Crystal; Symmetry; System; Theory; Remark; Result
cubic perovskite SrFeO3; Pm-3m; +4.5% uniaxial strain along [001]; PBEsol+DMFT; -; "maximum long-time d-shell magnetic moment in the paramagnetic phase 3.726 μ_B; maximum short-time (τ = 0) d-shell moment 3.890 μ_B"
monoclinic TiGeSi; C2/m; -; DFT-LDA; doubtful: it includes the strain energy of another functional's geometry; ΔE_f -0.4 eV atom⁻¹
monoclinic Na2CdSnS3Se; Cm; -; HSE06 hybrid DFT; -; computed E_g 2.3 eV
Hf2ZrPtS8; C2/m; -; r2SCAN meta-GGA; -; harmonic average of the effective mass of holes over crystal directions 0.691 mₑ